Simulation summary

* Sb2OSe2 (C2/m): r²SCAN+rVV10 net moment 0.0 μB per atom
* Cu3PO4 (P-3m1): r²SCAN+rVV10 net moment 0.0 μB per atom
* Be3SiAs2Se2 (Pmc2_1): r²SCAN+rVV10 net moment 0.0 μB per atom
* Ag2In2TeS3 (C2): r²SCAN+rVV10 net moment 0.0 μB per atom